Simulation summary

When Cd2Co2N (space group Cmmm, orthorhombic) is calculated with PET-OMat-S (machine-learned potential) (remark: not the ground state), the mean atomic volume is 13.9 Å³/atom.

We ran PET-OMat-S (machine-learned potential) on a sheet of TiSe2 (+2.4% biaxial strain in its plane) and found that its E_strain is 8.608 meV atom⁻¹ and its avg. in-plane σ2D (tension > 0) is 1.511 N/m.

We ran r²SCAN on ordered Hf0.5Zr0.5O2 (space group R-3m, rhombohedral) (under 3 GPa pressure) and found that its lowest optical phonon frequency at Γ (imaginary shown as negative) is 111.4 cm^-1.

We ran GGA-PBEsol on cubic Br3CsPb (shear strain of +3% between the [110] and [001] directions) (remark: without LO-TO splitting) and found that its highest Γ-point phonon frequency is 95 cm^-1.

We ran GGA-PBE on anatase (O2Ti) (-2% axial strain in the [001] direction) and found that its calculated minimum direct energy gap is 2.485 eV. Experimentally, unstrained O2Ti (anatase, I41/amd) has a smallest direct gap of 3.5 eV.

When BiBrNi2 (space group P-4m2, tetragonal) is calculated with GGA-PBE, the density of states within about 0.2 eV of the Fermi energy is 0.610 states/eV per atom and the average Fermi velocity is 1.565 10⁵ m/s.

We ran rev-vdW-DF2 on L12 PtAu3 (space group Pm-3m) and found that its average Fermi velocity is 6.339 10⁵ m/s.

We ran PET-OMAD-S+D3(BJ) (machine-learned potential) on AgS3Ta (space group R3c, rhombohedral) and found that its ΔEf is -0.64 eV/atom.

When ordered TiSi0.625Ge0.375 (space group P2/m, monoclinic) (+1% axial strain in the [001] direction) is calculated with PET-OMAD-S (machine-learned potential) (remark: doubtful), the E_strain is 0.842 meV atom⁻¹ and the stress along the uniaxial loading direction (positive for tension) is 1.838 GPa.

We ran r²SCAN on Cd2Hf (space group Fd-3m, cubic) and found that its polycrystalline Poisson's ratio ν (Hill average) is 0.285, its longitudinal sound speed in the polycrystalline material is 3.983 km s⁻¹, its transverse wave speed cT in a polycrystalline solid is 2.184 km s⁻¹ and its ΘD (elastic) is 264.5 K.

When AlBN2 (space group P3m1, trigonal) (-2.4% isotropic strain within the (0001) plane) is calculated with GGA-PBE, the E_strain is 17.23 meV atom⁻¹ and the ⟨σ∥⟩ (tension positive) is -14.38 GPa.

We ran DFT-LDA on C4HfMo2Zr (space group C2/m, monoclinic) and found that its density of states within about 0.2 eV of the Fermi energy is 0.329 states/eV per atom.

When ScZn2 (space group I41/amd) is calculated with GGA-PBE, the density of states within about 0.4 eV of the Fermi energy is 0.646 states/eV per atom.

When CdSb2 (space group Pna21, orthorhombic) is calculated with GGA-PBE, the transverse wave speed cT in a polycrystalline solid is 1.662 km s⁻¹ and the ΘD (elastic) is 165.7 K.

We ran rev-vdW-DF2 on SSeTe6Zr4 (space group P3m1, trigonal) and found that its D_calc is 6.011 g/cc, its average distance from each atom to its closest neighbor is 2.827 Å, its unit-cell edge length a is 3.837 Å, its lattice constant c is 26.90 Å and its ⟨dNN⟩ (Zr site, 6-fold coordination) is 2.854 Å.

We ran GGA-PBE on LiPt2Zn (space group P4/mmm, tetragonal) and found that its D_calc is 13.99 g/cc, its average distance from each atom to its closest neighbor is 2.600 Å, its unit-cell edge length a is 3.035 Å, its lattice constant c is 5.960 Å and its ⟨dNN⟩ (Li site, 12-fold coordination) is 2.728 Å.